DFT results

Compound & Symmetry & System & Method & Remark & Average DOS within approximately ±0.4 eV of the Fermi level [states/eV per atom] \\
\hline
Ru2Al11Pb & P1 & middle pair & r²SCAN & doubtful: the average over energy may be far from the value at the Fermi level itself, and can even change the other way & 0.269 \\
tetragonal ScPd$_{14}$Zn & P4/mmm, no. 123 & point defect v$_{Pd}$[0] (site 4 of 5), cell size N$_{atoms}$ = 32 & r²SCAN+SOC & - & 0.990 \\
Mg2Pt3Ga2 & R-3m & neutral C interstitial, 28-atom cell & r²SCAN & - & 0.280 \\
hexagonal Nb$_{12}$AlSi$_5$C$_6$ & P$\bar{6}$2m, no. 189 & - & GGA-PBEsol & doubtful: the average over energy may be far from the value at the Fermi level itself, and can even change the other way & 0.398 \\